At the HSE06 level, Y on Hf's site next to interstitial H in HfO2 (space group Pca21) (in its lowest form at each charge) (remark: not checked against measurements) shows a P_min (q = 0), lowest principal value of the elastic dipole tensor P_ij (P > 0 for expansion) of 7.9 eV, an intermediate eigenvalue of the elastic dipole tensor in charge state 0 (positive for lattice expansion) of 11.7 eV and a P_1 in the 0 charge state (elastic dipole principal values ordered P_1 ≥ P_2 ≥ P_3, positive for dilatation of the crystal) of 13.3 eV.

According to HSE06, the magnesium–lithium complex (Mg_Ga–Li_i) in wurtzite gallium nitride (lowest-energy structure taken separately for each charge) (remark: not checked against measurements) has a P_min (q = 0), lowest principal value of the elastic dipole tensor P_ij (P > 0 for expansion) of 6.7 eV, an intermediate eigenvalue of the elastic dipole tensor in charge state 0 (positive for lattice expansion) of 8.5 eV and a P_1 in the 0 charge state (elastic dipole principal values ordered P_1 ≥ P_2 ≥ P_3, positive for dilatation of the crystal) of 9.8 eV.